Formula & Space group & Functional & Lightness (L*) & CIELAB a* (+ red, − green) & Colour coordinate b* & CIELAB chroma C* \\
\hline
SnZrRu$_{2}$ & P4/mmm & r²SCAN & 75 & 0.00 & 0.00 & 0.00 \\